## Sr4Ag4AsPBi2 (P3m1), 1 + 1 superlattice
LDA results
remark: doubtful: it includes the strain energy of another functional's geometry
formation energy from the elements: -0.7 eV per atom

## GeInBiSe (P3m1, no. 156)
LDA results
remark: doubtful: the result may owe much to the strain of another method's geometry
calculated E_gap: 0.3 eV

## Fe2In (P-3m1)
PBEsol results
length of lattice vector a: 4.219 Å
c-axis lattice parameter: 2.729 Å
ρ: 8.942 g/cm^3
mean NN distance: 2.553 Å
mean interatomic distance between indium and its 14 nearest neighbouring atoms: 2.791 Å

## TiPbS3 (Pm-3m, no. 221)
r2SCAN results
ρ: 5.410 g/cm^3
mean NN distance: 2.577 Å
length of lattice vector a: 4.759 Å
mean interatomic distance between lead and its 12 nearest neighbouring atoms: 3.365 Å
lab value: TiPbS3 (tetragonal): density = 5.74 g/cm³ (calculated from X-ray cell)

## HgCu2SbSe2S2 (Fmm2), 1 + 1 superlattice
r2SCAN results
formation energy from the elements: -0.2 eV per atom

## CrSCl, two-dimensional (2D) nanosheet, parallel bilayer, Cl-on-Cr stacking
LAK results
total magnetic moment per atom: 1.0 μB/atom

## MnCrTi (I4mm, no. 107)
r2SCAN results
ρ: 6.865 g/cm^3
mean NN distance: 2.470 Å
length of lattice vector a: 2.883 Å
c-axis lattice parameter: 9.012 Å
mean interatomic distance between chromium and its 14 nearest neighbouring atoms: 2.695 Å

## Mg2SnSiN4 (Pm), 2 + 2 superlattice
HSE06 results
mean atomic volume: 12 Å³/atom

## LiSeAsS (Pm, no. 6)
PET-MAD-S 1.6 (machine-learned potential) results
incompressibility: 29 GPa

## GaIn3PtPd (Cmme, no. 67), periodic 1/1 multilayer
PBEsol results
mean atomic volume: 21 Å³/atom

## Al2Pd2LaAg (P-3m1, no. 164)
PBEsol results
density of states within about 0.4 eV of the Fermi energy: 0.556 states/eV per atom

## ordered AgAl0.5Ga0.5O2 (R-3m, no. 166), periodic 2/2 multilayer
HSE06 results
calculated E_gap: 2.3 eV

## IrAlTa3Zr3 (R3, no. 146), periodic 1/1 multilayer
r2SCAN results
formation energy from the elements: -0.3 eV per atom

## BiK2SbS2Te2 (P21/m, no. 11), periodic 2/2 multilayer
PBEsol results
CBM effective mass: 0.18 m_0

## NbTaZrN (P4mm, no. 99), periodic 1/1 multilayer
LDA results
optical reflectance for 589 nm light: 57.09 %
589 nm refractive index: 2.482
Im(ñ) at 589 nm: 3.319
193 nm refractive index: 1.566
Im(ñ) at 193 nm: 2.187

## WNbC2 (Pmc21, no. 26), periodic 2/2 multilayer
PBEsol results
density of states within about 0.4 eV of the Fermi energy: 0.551 states/eV per atom

## InGaAs2 (P3m1), 3 + 3 superlattice
r2SCAN results
Debye temperature from elastic constants: 284.1 K

## BaPtGaSnGe (Amm2), 2 + 2 superlattice
PBEsol results
formation energy from the elements: -0.7 eV per atom

## Ga4YNdSb2 (P4/mmm, no. 123), periodic 1/1 multilayer
MS1 results
remark: doubtful: the cells may be in different spin or electronic states, so their differences needn't come from the stated change
density of states within about 0.4 eV of the Fermi energy: 0.586 states/eV per atom
electron spin polarization in an energy window around E_F: 34.24 %
maximum local spin moment: 2.699 Bohr magnetons

## ScLiS2 (P3m1, no. 156)
HSE06 results
calculated E_gap: 2.4 eV

## ordered TiCoSi0.5Ge0.5 (Pmc21, no. 26), periodic 4/4 multilayer
PBEsol results
formation energy from the elements: -0.8 eV per atom

## USbAsO6 (C2/m, no. 12), periodic 2/2 multilayer
r2SCAN+D3(BJ) results
mean atomic volume: 14 Å³/atom

## PdNiB (P4/nbm, no. 125), periodic 2/2 multilayer
MACE-MPA-0 (machine-learned potential) results
formation energy from the elements: -0.2 eV per atom

## SrNa2SeS (P3m1, no. 156), periodic 3/3 multilayer
PBEsol results
mean atomic volume: 26 Å³/atom